* P4/mmm TaRu(101) on Pm-3m BaZrO3(100): r²SCAN+rVV10 with HSE06 band edges (remark: this method failed a lab check: a barrier's change between two metals on one substrate) electron barrier 0.85 eV, hole barrier 3.83 eV
* chromium (110) in contact with lithium fluoride (001) (rock salt structure): r²SCAN+rVV10 with HSE06 band edges electron barrier 5.87 eV
* film of trigonal Sb2Te (0001) on monoclinic niobium pentoxide (100): r²SCAN+rVV10 with HSE06 band edges (remark: this method failed a lab check: a barrier's change between two metals on one substrate) electron barrier 0.21 eV, hole barrier 3.89 eV
* β-Ga2O3 (100) covered by NbNi3: r²SCAN with HSE06 band edges (remark: this method failed its lab check) electron barrier 0.68 eV, hole barrier 3.51 eV
* interface between a-Si0.9Y0.1O1.67N0.19 and 3C-SiC: r²SCAN with hybrid band edges (remark: a learned potential made the glass; this method failed its lab check) electron barrier 3.096 eV, hole barrier 2.561 eV
* film of face-centered cubic gold (111) on cubic barium magnesium tungstate (111): r²SCAN+rVV10 with HSE06 band edges (remark: this method failed a lab check: a barrier's change between two metals on one substrate) electron barrier 2.69 eV, hole barrier 1.60 eV
* gallium nitride (10-10) covered by trinickel silicide: r²SCAN with HSE06 band edges (remark: this method failed its lab check) electron barrier 1.12 eV, hole barrier 2.03 eV
* film of CuAu-type NbIr (110) on orthorhombic BaPdS2 (110): r²SCAN+rVV10 with HSE06 band edges (remark: this method failed a lab check: a barrier's change between two metals on one substrate) electron barrier -0.09 eV, hole barrier 1.30 eV